DFT results

Calculations on the gas-phase reaction Ti(CH2Ph)(NMe2)3 → Ti(NMe2)3 + CH2Ph with PBE0-D3(BJ) yield a bond dissociation enthalpy, ΔH_298 of 230.2 kJ/mol and a molar reaction entropy Δ_rS_m at 298 K and 1 bar of 195 J/(mol K).
Calculations on polar orthorhombic (Pca21) ZrO2 with Ti on 6.25% of the cation sites (epitaxial constraint: polar phase (001), biaxial strain +1%, orientation of lowest energy for this phase, 1 SQS, Zr30Ti2O64) with r²SCAN+rVV10 (remark: not checked against measurements) yield a total energy difference with respect to the Pca2_1 ferroelectric film of -4.2 meV per formula unit.
Calculations on the reaction [Ni(H2O)6]²⁺ + C5H10NO2S⁻ ⇌ [Ni(C5H10NO2S)(H2O)3]⁺ + 3 H2O in aqueous solution (ligand, in any protonation state: L-methioninate) with ωB97M-V/SMD//B3LYP-D4 with no outer waters (remark: this method missed its lab check; the method's mean absolute error on like measurements is 8.1 log units) yield a log stability constant (log₁₀ K) at 25 °C of 17.8 and a standard-state reaction Gibbs free energy (25 °C) of -101.8 kJ/mol.
With r²SCAN ΔSCF on r²SCAN+rVV10 geometries, we obtain for a Si atom (in Cl4HOSi2; bonded to O, Cl and Si, and to O of the surface) of the adsorbed product of the step O-Si(SiCl3)Cl2* + H2O → O-Si(SiCl3)Cl(OH)* + HCl (earlier: Si2Cl6 binds at O-H and loses Cl as HCl; SiCl3 = trichlorosilyl) on α-cristobalite SiO2(101) with 4.9 single silanols per nm² (coverage 0.61 per nm²) (remark: its lab check passed, but had no case like this; the product may have lower forms) a Si 2p3/2 BE (vs. E_vac of the adsorbate-free surface, one-point calibration to experiment) of 108.32 eV, a Si 2p3/2 core-level shift with respect to the substrate line of -0.32 eV, a Si 2p3/2 initial-state shift vs. the substrate line of 0.20 eV and a final-state component of the Si 2p3/2 CLS (referenced to the substrate line) of -0.52 eV.
With scalar-relativistic r²SCAN, we obtain for a free pair of neutral nickel and mercury atoms (unrestricted formalism, lowest electronic state obtained) a mean-square total spin ⟨S²⟩ at a distance of 0.35 Å of 2.01, a mean-square total spin ⟨S²⟩ at a distance of 0.4 Å of 2.01, a mean-square total spin ⟨S²⟩ at a distance of 0.45 Å of 0.00, a mean-square total spin ⟨S²⟩ at a distance of 0.5 Å of 0.00, a mean-square total spin ⟨S²⟩ at a distance of 0.6 Å of 0.00 and a mean-square total spin ⟨S²⟩ at a distance of 0.7 Å of 0.00.
Calculations on a slab model of the monoclinic Hf0.5Zr0.5O2 (-101) surface (P21/c, free-standing, 8 cation layers) (layered Hf/Zr ordering, 5 adsorbed H2O per face, 35 Å² surface cell) with LDA on r²SCAN+rVV10 geometries (remark: the same calculation in r2SCAN+rVV10 missed its lab check) yield an E_surf (mean of both faces, relative to the crystal and free H2O at 0 K) of -1.55 J/m^2 and an energy of adsorption on the initially bare film, per H2O (negative when energetically favoured) of -1.369 eV.
Calculations on a Ga atom (bonded to 4 O; 3.27 Å from the defect) at an O vacancy (charge +2; the missing O was bonded to 2 Ga and 1 Zn; nearest metals Ga at 2.0 Å, Zn at 2.4 Å, Ga at 2.9 Å, Ga at 3.0 Å and Ga at 3.1 Å) in amorphous gallium zinc oxide with an atomic Ga:Zn ratio of 5:1 with HSE06 on r²SCAN geometries (remark: such values missed their lab check; a learned potential made the glass; includes a lasting rearrangement of the glass) yield a C_Q(⁷¹Ga) of 33.9 MHz.
With r²SCAN+rVV10, we obtain for wurtzite Al0.75Sc0.25N with Ga on 8.33% of the cation sites ((0001) film at -2% biaxial strain, one quasi-random Al32Sc12Ga4N48 cell, single domain) (remark: not checked against measurements) an elastic modulus C11 of 351 GPa, an elastic modulus C12 of 167 GPa, an elastic modulus C13 of 133 GPa, an elastic modulus C33 of 308 GPa and an elastic modulus C44 of 90 GPa.
With binary-encounter-Bethe (BEB) theory on Hartree-Fock orbitals with an ωB97M-V threshold, we obtain for gaseous MoOS (name: oxosulfidomolybdenum) (remark: not checked against measurements; Hartree-Fock's electronic state may differ from DFT's) an electron-impact TICS at 10 eV of 0.294 Å², an electron-impact TICS at 12 eV of 0.824 Å², an electron-impact TICS at 15 eV of 2.09 Å², an electron-impact TICS at 20 eV of 4.30 Å², an electron-impact TICS at 30 eV of 7.04 Å² and an electron-impact TICS at 50 eV of 9.08 Å².
Calculations on acetylacetone (enol) adsorbed on amorphous Al2O3 with 7.2 OH per nm² (coverage 0.90 per nm², intact) with r²SCAN+rVV10 (remark: one small patch, and a learned potential made the glass; the surface is metastable, as it has a lower form) yield a Q_Bader(adsorbate), net of -0.01 e and a vacuum level shift ΔE_vac due to adsorption of -0.79 eV.
Calculations on bis(tert-butylimido)bis(dimethylamido)molybdenum adsorbed on a full inhibitor layer of acetic acid (bound by AcOH → C2H3O* + O* + ½ H2; 3.9 per nm²), less one molecule per cell, on clean Mo(110) surface (1.54 nm² supercell) with r²SCAN+rVV10 yield a d(H_ads–Mo_surf), shortest of 3.18 Å, a height of the precursor Mo atom above the topmost heavy atom of the undisturbed layer of 2.8 Å and a net molecular charge in the adsorbed state (Bader partitioning) of 0.00 e.
With harmonic transition-state theory on rev-vdW-DF2, we obtain for the reaction Ni(dmap)2* + O* → Ni(CH3N(CH3)CH2C(CH3)O)(dmap)* + OH* on Ni(111) (dmap: 1-dimethylamino-2-propoxide) (remark: this method missed its lab check on barriers) a log10 of the forward rate constant in s⁻¹ at 200 °C, per site at unit coverages of 1.0, a log10 of the forward rate constant in s⁻¹ at 300 °C, per site at unit coverages of 3.3, a log10 of the forward rate constant in s⁻¹ at 400 °C, per site at unit coverages of 4.9 and a common logarithm of the rate constant of the back reaction in s⁻¹ per site, at 300 °C and unit coverages of 3.4.